Simulation summary

At the rev-vdW-DF2 level, H transfer from HCOOH* to Me-amd* to form HMe-amd* and HCOO* on Ru(0001) (HMe-amd: N,N'-dimethylacetamidine, Me-amd: N,N'-dimethylacetamidinate) (remark: not checked against measurements) shows a reaction energy for separately adsorbed reactants and products of -0.72 eV.
At the rev-vdW-DF2 level, the reaction Co(acac)* + H* → Co* + Hacac* on Co(0001) (Hacac: acetylacetone (enol), acac: acetylacetonate) (remark: this method puts whole depositions too far uphill) shows a reaction energy for separately adsorbed reactants and products of 0.79 eV.